At the DFT (r2SCAN) level, Ga6As5Sb (P-4m2) (remark: doubtful) shows a c-axis phonon thermal conductivity κ_ph at T = 300 K of 18.54 W/m-K.